{"formula": "F_O in amorphous In-Ga oxide (In:Ga = 2:1)", "case": "at an O site originally bonded to Ga at 1.83 Å, In at 2.03 Å, In at 2.11 Å, Fermi level at the conduction band minimum, against ½F2 and ½O2", "xc": "HISS", "remark": "a learned potential made the glass; not checked against measurements; one site in one model; the ion has left its site, so it's more like an interstitial near a neutral vacancy", "ΔEf (charge -1) [eV]": 0.69}
{"formula": "CHCHCHCCHCHO adsorbed on the Ir(111) surface", "xc": "optB88-vdW//rev-vdW-DF2", "remark": "the same calculation in rev-vdW-DF2 missed its lab check", "formation energy taking CH4(g), H2O(g) and H2(g) as reference states [eV]": 5.72}
{"formula": "Mo(cyclo[CCHCHCHCHCH])(C6H6) adsorbed on Mo/N-terminated β-Mo2N(001)", "xc": "r2SCAN+rVV10//rev-vdW-DF2", "remark": "the same calculation in rev-vdW-DF2 missed its lab check", "energy of formation from Mo(s), CH4(g) and H2(g) [eV]": 11.35}
{"formula": "N_O in amorphous In-Zn oxide (In:Zn = 1:5)", "case": "at an O site originally bonded to Zn at 2.00 Å, Zn at 2.11 Å, In at 2.15 Å, In at 2.21 Å, Fermi level at the conduction band minimum, against ½N2 and ½O2", "xc": "DFT-HSE06", "remark": "a learned potential made the glass; not checked against measurements, and a related check on crystals missed; a single hole may be bound too weakly; one site in one model", "ΔEf (charge 0) [eV]": 4.72}
{"formula": "CH2CHC adsorbed on the Si-terminated HfSi(210) surface (b < c < a)", "xc": "RPBE//rev-vdW-DF2", "remark": "the same calculation in rev-vdW-DF2 missed its lab check", "E_f (vs. CH4(g), H2(g)) [eV]": 3.86}
{"formula": "Cl_O in amorphous In-Ga-Zn-O (In:Ga:Zn = 2:1:1)", "case": "at an O site originally bonded to In at 2.10 Å, In at 2.17 Å, In at 2.19 Å, In at 2.38 Å, Fermi level at the conduction band minimum, against ½Cl2 and ½O2", "xc": "DD-PBE0", "remark": "a learned potential made the glass; not checked against measurements; one site in one model", "ΔEf (charge +1) [eV]": 2.23, "ΔEf (charge -1) [eV]": 1.81}
{"formula": "cyclo[CH(SiI2)CHCHCHCH] adsorbed on Ni/Si-terminated NiSi(111)", "xc": "optB88-vdW//rev-vdW-DF2", "remark": "the same calculation in rev-vdW-DF2 missed its lab check", "formation energy with HI(g), SiH4(g), CH4(g) and H2(g) as reference species [eV]": 1.80}
{"formula": "CH2NC(CH3)NCH adsorbed on Ni-terminated δ-Ni2Si(100) (axes b < a < c)", "xc": "rev-vdW-DF2", "remark": "this method missed its lab check", "formation energy taking CH4(g), NH3(g) and H2(g) as reference states [eV]": 5.04}